Calculated properties

formula & symmetry & system & theory & remark & result \\
\hline
zinc-blende GaAs & F-43m & Ga on As's site next to a vacancy of As, charge +2, spin 1/2, about Cs symmetry, nucleus: As with 4 Ga at 2.43 to 2.46 Å, 4.02 Å from the atom with the most spin, mean of 2 alike & DFT-HSE06 & probably depends on the cell's size & local spin population from Voronoi analysis 0.022 electrons; p-orbital spin population in the atom's PAW sphere 0.012 electrons; atomic d spin population ρ$_{d}$ (PAW sphere) 0.001 electrons \\
2H-tungsten diselenide & - & N$_\text{Se}$-Nb$_\text{W}$, 2H polytype, at the measured lattice, charge 0, atom: N with 2 W at 1.99 Å and 1 Nb at 2.02 Å, part of the defect & DFT-r2SCAN & - & N Bader charge q (ground state) -1.24 e \\
orthorhombic (Pca2_1) Hf$_{0.5}$Zr$_{0.5}$O$_{2}$(001) ferroelectric capacitor with W(110) electrodes at zero bias & - & 8 cation planes thick, ordered alloy, bcc W strained to fit the film, abrupt single-domain model, polarization counted from cubic fluorite, with Zr in place of all the outermost cations at its top interface, polarized toward the top interface, planes counted from the interface that the polarization points away from & r2SCAN+rVV10 & not checked against measurements & layer-projected DOS at the Fermi energy, cation layer 1 0.097 per eV per cation; layer-projected DOS at the Fermi energy, cation layer 2 0.0052 per eV per cation; layer-projected DOS at the Fermi energy, cation layer 3 0.00026 per eV per cation; layer-projected DOS at the Fermi energy, cation layer 4 2.2e-05 per eV per cation; layer-projected DOS at the Fermi energy, cation layer 5 4.9e-05 per eV per cation; layer-projected DOS at the Fermi energy, cation layer 6 0.00055 per eV per cation \\
non-crystalline Mo$_{72}$Si$_{18}$N$_{10}$ & - & rapidly cooled from the liquid state & DFT-PBEsol & a learned potential made the glass & minimum N–N pair distance r$_{min}$ 2.64 Å; minimum N–Si interatomic distance 2.74 Å; minimum N–Mo interatomic distance 1.95 Å; minimum Si–Si pair distance r$_{min}$ 2.38 Å; minimum Si–Mo interatomic distance 2.34 Å; minimum Mo–Mo pair distance r$_{min}$ 2.39 Å \\
low-density amorphous InGaZnO$_{4}$ (4.75 g/cm³) & - & O atom (of a hydroxyl; neighbours Ga at 1.97 Å (which has 4 O), In at 2.14 Å (5 O), Zn at 2.47 Å (4 O); H at 0.981 Å; 0.98 Å from the defect) at interstitial H (charge +1; as a hydroxyl; nearest metals Ga at 2.4 Å, In at 2.7 Å, Zn at 2.9 Å, In at 2.9 Å and Zn at 3.2 Å), 1 eV broadening, energies calibrated against the measured ZnO peak & r2SCAN with half a core hole & such values missed their lab check; a learned potential made the glass & photon energy at which the O K-edge absorption cross section first reaches 0.25 Mb 534.04 eV; spectral centroid E$_{c}$ of the oxygen K-edge absorption in the range 528 to 548 eV 539.95 eV; photon energy at the only peak of the oxygen K-edge X-ray absorption spectrum 538.4 eV \\
Ir thermal ALD (Ir(EtCp)(CHD)/purge/N$_{2}$H$_{4}$/purge) on Ir(211) & - & doses: 10 Pa for 2 s then 100 Pa for 10 s, with 5 s purges, chd: 1,3-cyclohexadiene & a mean-field microkinetic model on rev-vdW-DF2 (worse than guessing on published processes) & this model missed its lab check; every site acts as a step edge in the model; the precursor already loosens a ligand as it lands; the model has no sink for the precursor's carbon, so any that stays limits growth; no sign that the precursor is stable; rests on which adsorbates are assumed to crowd each other; the precursor may go on decomposing, so the real window may end far lower; the film may be impure; by-products leave only because the model's crowding weakens their binding & maximum deposition temperature within the ALD window, scanned from 50 to 400 °C 400 °C \\
IrSi (iridium monosilicide) & #62 & free-standing 1.26 nm thick (001) film, 16 atomic planes, Si termination top and bottom, bulk-truncated d$_{12}$(Si–Ir) = 0.89 Å, 300 K, I ∥ [010] & PBEsol on rescaled r2SCAN geometries & not checked against measurements & ballistic Landauer conductance per width 11.3 G₀/nm; Sharvin conductance per unit cross section G$_{Sh}$/A 0.700 ×10¹⁵ S/m²; ratio of ballistic conductance per cross-sectional area to that of the bulk 1.01; electrical conductivity normalized to the bulk value for the same constant relaxation time 0.822 \\
amorphous mixed oxide of indium, gallium and zinc in the atomic proportions 1:3:2 & - & O atom (neighbours Zn at 1.91 Å (which has 4 O), Zn at 1.94 Å (4 O), Zn at 1.97 Å (4 O), Zn at 2.01 Å (5 O)), defect-free, melt-quenched sample 5, broadened by 1 eV, energy scale aligned to the experimental peak of ZnO & r2SCAN with a full core hole & such values missed their lab check; a learned potential made the glass & photon energy at which the O K-edge absorption cross section first reaches 0.25 Mb 532.12 eV; spectral centroid E$_{c}$ of the oxygen K-edge absorption in the range 528 to 548 eV 539.03 eV; O K-edge XAS peak position (1st of 4 peaks) 534.8 eV; position of the 2nd of 4 oxygen K-edge absorption peaks 536.9 eV; photon energy at the 3rd of 4 O K-edge absorption maxima 540.4 eV; E$_{peak}$ (O K-edge XAS, peak 4 of 4) 542.2 eV \\
perovskite-type SrTiO$_{3}$ in which lead replaces 6 of the strontium atoms in 8 formula units & - & single SQS, zero stress, space group P4mm & r2SCAN+rVV10 & not checked against measurements & maximum oxygen offset with respect to its site in the ideal structure 0.06 Å \\
clean Rh(111) & - & ordered monolayer of the alkyne C10H18 (R-C≡CH → RCC* + ½ H2, R = octyl) & BEEF-vdW on rev-vdW-DF2 geometries & not checked against measurements; a small difference, which magnifies errors & reaction energy ΔE$_{r}$ per molecule inserted into the monolayer (from 4.02 to 4.60 molecules/nm², negative if downhill) -1.8 eV; reaction energy ΔE$_{r}$ per molecule inserted into the monolayer (from 4.60 to 5.36 molecules/nm², negative if downhill) -2.2 eV \\
wurtzite aluminum nitride & - & Ta$_\text{Al}$ center, charge +1, spin 1/2, about Cs symmetry, nucleus: Al with 4 N at 1.87 to 1.91 Å, 3.03 Å from the atom with the most spin & PBEsol on HSE06 geometries & the isotropic part lacks core polarization & isotropic ²⁷Al HFCC 46.1 MHz; b(²⁷Al) = (A$_{∥}$ − A$_{iso}$)/2 1.01 MHz \\
CoAl (cobalt aluminide) & #221 & (123)[-1-11] shear loading, all other σ$_{ij}$ = 0 & RPBE & not checked against measurements & shear strain (engineering) at peak stress 35 % \\
amorphous Ga-Zn oxide (Ga:Zn = 2:1) & - & Zn atom (bonded to 4 O; 2.44 Å from the defect) at interstitial H (charge +1; as a hydroxyl; nearest metals Zn at 2.4 Å, Zn at 2.5 Å, Ga at 2.6 Å, Zn at 2.7 Å and Ga at 3.0 Å) & DFT-r2SCAN & such values missed their lab check; a learned potential made the glass; includes a lasting rearrangement of the glass & C_Q(⁶⁷Zn) 23.3 MHz; quadrupolar asymmetry parameter η$_{Q}$ 0.89 \\
amorphous mixed oxide of indium, gallium and zinc in the atomic proportions 3:1:2 & - & Ga atom (bonded to 4 O; 3.27 Å from the defect) at two interstitial H from a split H2 (charge 0; as one H on metal and a hydroxyl; the metals nearest to either H are Zn at 1.6 Å, Zn at 1.9 Å, Ga at 2.3 Å, Zn at 2.5 Å and In at 2.7 Å) & LAK on r2SCAN geometries & such values missed their lab check; a learned potential made the glass; includes a lasting rearrangement of the glass & C_Q (e²qQ/h) of ⁷¹Ga 16.9 MHz \\
C-doped InSb (F-43m, 2.3×10²⁰ cm⁻³, 1.56% of In sites substituted) & - & neutral dopants in a periodic supercell, lattice constants fixed at the undoped r2SCAN+rVV10 values, without SOC & LAK on r2SCAN geometries & not checked against measurements & relative conduction band velocity at E$_{F}$ assuming one electron per dopant (doped over undoped, with the dopant-array band-folding correction) 0.83; conduction-band unfolding weight at the nominal Fermi energy for one electron per impurity 87 %; fraction of conduction-band weight on carbon at the level one electron per dopant would fill to 1.9 %; conduction-band character from the original atom on the dopant site before substitution, at the one-electron-per-dopant Fermi level 0.8 % \\
cubic yttrium oxide & #206 & F$_\text{O}$-F$_\text{O}$, charge -1, spin 1/2, about C1 symmetry, nucleus: O with 4 Y at 2.22 to 2.29 Å, 4.06 Å from the atom with the most spin & DD-PBE0 on HSE06 geometries & - & isotropic ¹⁷O HFCC -13.3 MHz; ¹⁷O dipolar hyperfine coupling T (A∥ = a$_{iso}$ + 2T) -3.26 MHz; e²qQ/h for ¹⁷O -0.84 MHz; local spin population from Voronoi analysis 0.061 electrons \\